DFT results

When the reaction Si-O + HF → Si-F + H-O of one molecule with one Si-O bond in a-Y2Si2O7 (single site picked for low TS energy, d(Si–O) = 1.57 Å, attacked Si coordination 4 O, leaving O coordination 1 Si + 2 Y, angles to the bond at that O = 125°, 140°) is calculated with r2SCAN+rVV10 (remark: a learned potential made the glass; other bonds change too; the highest of 2 saddles; the attacked bond doesn't fully break), the zero-point energy correction to the transition-state energy relative to the free gas and the empty glass is 0.05 eV. When one additional N atom incorporated in an amorphous Al60Ti40 matrix (mean of the supercells, without zero-point correction) is calculated with RPBE on rescaled r2SCAN geometries (remark: not checked against measurements; for H in metallic glasses such barriers are mostly above the measured ones; a learned potential made the glass), the overall activation barrier per atom for permeation from N2 in the gas phase is -0.50 eV and the diffusion energy barrier is 1.81 eV. We ran DFT-r2SCAN on iridium substituting for tantalum (Ir_Ta) in Ta4N3 (I4/mmm) (ordered-vacancy NaCl-type structure, most stable of the symmetry-inequivalent sites) and found that its Bader charge on Ir is -0.83 e, its μ(Ir) is 0 μ_B, its defect relaxation volume is 3.9 Å^3, its nearest Ir–N separation is 2.52 angstrom and its nearest Ir–Ta separation is 2.56 angstrom. We ran r2SCAN on PBEsol geometries on a-Zr3Al (prepared by the melt-quenching technique) (remark: a learned potential made the glass) and found that its Fermi-level density of states is 0.93 states/(eV atom) and its energy above the Pm-3m crystal is 0.174 eV/atom. We ran optB88-vdW//rev-vdW-DF2 on the CH3OH* → CH3* + OH* step on acac-precovered Ir(111) (3.1 acac nm⁻²) (1.61 nm² cell, acac: acetylacetonate) (remark: the same calculation in rev-vdW-DF2 missed its lab check on clean surfaces' barriers; the layer has a lower arrangement that the search missed; the search may have missed a lower arrangement of the layer; only an estimate, as no saddle converged; it binds differently on the clean surface; the clean surface's cell may differ in width) and found that its ETS(covered) − ETS(clean), both relative to the gas phase is -0.23 eV. We ran DFT-r2SCAN on the boron-arsenic pair (B_Ga–As_Ga) in ZB gallium(III) arsenide (charge +2, Cs symmetry, local vibrational mode: the 2nd highest of 3) and found that its isotopic shift Δν in the harmonic approximation (¹⁰B relative to ¹¹B at the B atom of the defect) is 22.7 cm-1. When a 3-atom Rh cluster on α-cristobalite SiO2(101) with 4.9 NH2 per nm² (unreacted with the surface) is calculated with rev-vdW-DF2 (remark: the same calculation in r2SCAN+rVV10 missed its lab check; may include a change of the surface itself; rests on an intact structure that is metastable against reacting with the surface; the surface is metastable, as it has a lower form), the E(heaped or upright) − E(flat-lying) is -0.30 eV. When Ge on Si's site next to Te on Si's site in diamond cubic Si (Fd-3m) (net spin 0 μB at charge +2 and 1 μB at charge +1) is calculated with DFT-r2SCAN, the mass-weighted atomic displacement between the relaxed +2 and +1 charge states is 0.42 amu^½ Å and the maximum displacement of any atom between the q = +2 and q = +1 geometries is 0.03 angstrom. When gold substituting for molybdenum (Au_Mo) in alpha-molybdenum(VI) oxide is calculated with DD-RSH-CAM, the highest stable charge state is 1 e. When phosphorus vacancy in the vicinity of the interface between a pseudomorphic In0.5Ga0.5P layer and GaAs(001) (z = 6.3 Å into In0.5Ga0.5P, with z = 0 at interface 1, site surrounded by 2 Ga and 2 In nearest neighbours) is calculated with HISS (remark: one site in one model; the same calculation in HSE06 missed its lab check), the effective Hubbard correlation energy U of the defect at charge 0 is 0.12 eV and the effective Hubbard correlation energy U of the defect at charge -1 is 0.34 eV. We ran RPBE//r2SCAN+rVV10 on the reaction O-Ti(NMe2)3* + H2O → O-Ti(NMe2)2(OH)* + HNMe2 (co-reactant's ligand exchange; following O-H* + Ti(NMe2)4 → O-Ti(NMe2)3* + HNMe2; the grafted Ti is bonded to one O and one OH of the surface) on hydroxylated hexagonal La2O3(0001) at a coverage of 10.0 OH per nm² (lateral cell area of 1.20 nm²) (remark: r2SCAN+rVV10 missed its lab check on barriers; the barrier may be largely the molecule's release from another site) and found that its highest minimum-to-saddle barrier is 0.18 eV, its transition-state energy relative to the separated reactants is 0.05 eV, its backward barrier, largest climb from a minimum to a saddle is 0.09 eV and its overall energy barrier including desorption (largest rise from any state to a later one) is 0.18 eV. We ran DD-PBE0 on HSE06 geometries on O on C's site next to O on C's site in C (Fd-3m) (charge +1, spin 1/2, about Cs symmetry, nucleus: C with 3 C at 1.47 to 1.49 Å, with the most spin) and found that its ¹³C Fermi contact term a is 160 MHz, its dipolar part of the ¹³C hyperfine interaction, (A∥ − A_iso)/2 is 75.2 MHz and its ∫(ρ↑ − ρ↓) dV over the atom's Voronoi cell is 0.633 electrons. We ran r2SCAN + harmonic transition-state theory on the •Si≡Si3 defect near the HfO2/Si(001) interface (0.6 Å into the Si from interface 1, the upper (001) face of Si against HfO2, total charge 0, reaction: Si• + NH3 → Si-NH2 + H) (remark: one path at one site in one model; the bonds that change differ from those named; the released atom ends up bonded, not free; the products have a lower arrangement; only H's modes are counted; no tunnelling; not checked against measurements) and found that its kH/kD for the reverse reaction at 125 °C is 2.9 and its kH/kD for the reverse reaction at 400 °C is 1.9. When the reaction of Sn(CH3)F3 with HF to form SnF4 and CH4 in the gas phase is calculated with transition-state theory with Eckart tunneling on PW6B95-D3(BJ)//ωB97X-D3(BJ) (remark: the same calculation in ωB97M-V missed its lab check on rates), the log₁₀ of the rate coefficient in cm³ molecule⁻¹ s⁻¹ at 100 °C in the high-pressure limit is -30.5, the log₁₀ of the rate coefficient in cm³ molecule⁻¹ s⁻¹ at 200 °C in the high-pressure limit is -26.9, the log₁₀ of the rate coefficient in cm³ molecule⁻¹ s⁻¹ at 300 °C in the high-pressure limit is -24.6 and the log₁₀ of the rate coefficient in cm³ molecule⁻¹ s⁻¹ at 400 °C in the high-pressure limit is -22.8. When Al(CH3CH(CH2)CH3)3 adsorbed on Al/Sc-terminated Al3Sc(111) precovered with 6.9 Br per nm² (lateral cell area: 2.03 nm²) is calculated with rev-vdW-DF2, the net atoms-in-molecules (AIM) charge of the adsorbate is -0.03 e, the work-function difference between the surface with and without the adsorbate is 0.04 eV and the highest unscaled harmonic adsorbate frequency ω_max is 3000 cm-1. We ran r2SCAN with semicore states on an O atom (bonded to 1 In and 2 Ga at 1.82 to 2.08 Å) (the lower in coupling of 2 such) in amorphous In-Ga oxide (In:Ga = 1:5) (defect-free, quenched sample 5) (remark: such values missed their lab check; a learned potential made the glass) and found that its ¹⁷O quadrupole coupling constant (C_Q) is 3.25 MHz. We ran r2SCAN molecular dynamics on the recoil ejection of O from the surface of pristine MgO(100) (kick 50° from the outward normal at a random open azimuth to the outermost O, which has 5 O-Mg bonds to the surface, 1.41 nm² cell at 0 K, single trajectory after a 13.41 eV recoil) and found that its local moment μ_O (within atomic spheres, t = 6.56 fs) is 0.00 μ_B, its local moment μ_O (within atomic spheres, t = 13.24 fs) is 0.00 μ_B, its local moment μ_O (within atomic spheres, t = 19.88 fs) is 0.53 μ_B, its local moment μ_O (within atomic spheres, t = 26.22 fs) is 0.66 μ_B, its local moment μ_O (within atomic spheres, t = 34.51 fs) is 0.72 μ_B and its local moment μ_O (within atomic spheres, t = 43.84 fs) is 0.93 μ_B. We ran HSE06 ΔSCF on a Ga atom (bonded to 3 N at 1.99 to 2.05 Å; 1.8 Å from the defect's centre; 0.6 Å into the GaN from the interface at the Ga face (0001) of GaN) at an O vacancy (charge 0; 1.1 Å into the amorphous Al2O3 from the interface at the Ga face (0001) of GaN) in a stack of Al2O3-covered GaN(0001) (remark: atoms' shifts narrowly missed their lab check; one small model of the interface; the glass has partly ordered) and found that its Ga 2p XPS chemical shift relative to the average binding energy inside defect-free GaN is -0.14 eV. We ran DFT-r2SCAN on an O atom (bonded to 1 Ga and 2 Zn; to 2 Ga and 2 Zn without the defect; 3.22 Å from the defect) at an O vacancy holding two H (charge +2; as one H on metal and a hydroxyl; the missing O was bonded to 1 Ga and 2 Zn; nearest metals Ga at 1.7 Å, Zn at 2.1 Å, Zn at 2.1 Å, Zn at 2.9 Å and Zn at 3.8 Å) in a-Ga-Zn-O (cation ratio Ga:Zn = 1:1) (remark: not checked against measurements; a learned potential made the glass; without the cell's charged background, about 0.2 eV higher per unit of positive charge; with the core hole its sign may differ) and found that its initial-state oxygen 1s core-electron binding energy minus its mean value in the film without defects is 0.16 eV and its change in the atom's initial-state O 1s binding energy on introducing the defect is 0.29 eV. We ran DFT-PBEsol on a single Pd atom adsorbed on the distorted bare (100) surface of cubic TaN (unreacted adsorbed state) (remark: the same calculation in r2SCAN+rVV10 missed its lab check; a soft, vacancy-free slab, unlike the real crystal) and found that its energy released on adsorbing a free atom from vacuum (positive if exothermic) is 3.35 eV. We ran DFT-r2SCAN on an O atom (bonded to 3 In; 3.42 Å from the defect) at interstitial H (charge +1; as a hydroxyl; nearest metals In at 2.6 Å, In at 2.7 Å, In at 2.8 Å, In at 2.9 Å and In at 2.9 Å) in amorphous In2O3 (remark: such values missed their lab check; a learned potential made the glass) and found that its ¹⁷O quadrupole coupling constant (C_Q) is 6.21 MHz and its EFG asymmetry parameter η is 0.19. When a reaction intermediate (BCl3 + GeH2 → BCl2GeH2Cl, insertion, gas phase) (on the singlet surface but off the reaction path, with the old bonds as well as the new) is calculated with PBE0-D3(BJ)//ωB97X-D3(BJ) (remark: not checked against measurements), the H − H(separated reactants) at 298 K is -86.5 kJ mol⁻¹. We ran PW6B95-D3(BJ)//ωB97X-D3(BJ) on the gas-phase insertion Ti(CH3)Cl3 + SiCl2 → Ti(SiCl2CH3)Cl3 (remark: the same calculation in ωB97M-V missed its lab check on transition metals' reaction enthalpies) and found that its enthalpy change from reactants to products at 298 K is -153.6 kJ mol⁻¹. We ran HSE06 on r2SCAN geometries on an Ag atom dissolved interstitially in amorphous Al3O3N (most stable site in each amorphous cell, cell-averaged) (remark: not checked against measurements; a learned potential made the glass; charge or spin leaves the guest in some cells) and found that its charge-state transition level (+2/+1) referenced to the VBM is 0.88 eV.